crystal & symmetry & functional & result \\
\hline
Al3P2N & Cmc21 & GGA-PBEsol & volume 16.3 Å³ per atom \\
wurtzite ZnSe & P63mc & MACE-MPA-0 (machine-learned potential) & energy relative to the zinc blende structure 1.31 meV/atom \\